Calculated properties

## thermal atomic layer deposition of W on W(110) from WOCl$_{4}$ and SiH$_{4}$, with WOCl$_{4}$ dosed first, doses: 10 Pa for 2 s then 100 Pa for 10 s, with 5 s purges
a mean-field microkinetic model on RPBE//rev-vdW-DF2 (worse than guessing on published processes) results
remark: this model missed its lab check; some by-products' volatility is assumed; no growth of W, with solid SiO2 favoured; that may be false, as this functional puts deposition too far uphill
net W loading per cycle at T = 100 °C: 0.00 atoms/nm²